Simulation summary

formula, space group, system, functional, typical nearest-neighbour Ta–Ta separation [Å], typical distance d(Ta–Ti) to the closest Ti atom [Å], typical distance d(Ta–Si) to the closest Si atom [Å], typical nearest-neighbour Ti–Ti separation [Å], typical distance d(Ti–Si) to the closest Si atom [Å], typical nearest-neighbour Si–Si separation [Å]
TiSi2, Fddd, "randomly placed Ta atoms on Ti sites, 6.2 per 100 lattice sites, or 19% of the Ti sites", PBEsol, 4.19, 3.17, 2.57, 3.18, 2.53, 2.51